Task: estimate the HSE06 + transition-state theory with a kT/h prefactor result for an O vacancy near the interface of amorphous HfO2 on amorphous InGa3Zn2O8 (0.2 Å into the amorphous HfO2 from interface 1, total charge 0, reaction: the O vacancy + H2 → 2 H on its cations) (remark: one path at one site in one model; may include a change elsewhere in the stack; the products have a lower arrangement; not checked against measurements).
Answer: log10 k_r (s⁻¹, ZPE-corrected, T = 125 °C) 2.4 and log10 k_r (s⁻¹, ZPE-corrected, T = 400 °C) 6.9